1. clean m-HfO2(-111), surface O atom (bonded to 2 Hf, and to Si of the adsorbate; 0.1 Å above the adsorbate-free surface's top heavy atom) beside reacted SiI4 (split into I3Si (on Hf and O) and I (on Hf)), adsorption density 0.76 nm⁻²: r2SCAN+rVV10 (remark: other products may be lower) shortest O–Hf bond length 2.21 Å, longest O-Hf bond distance 2.27 Å, substrate–adsorbate bond distance d(O–Si) 1.60 Å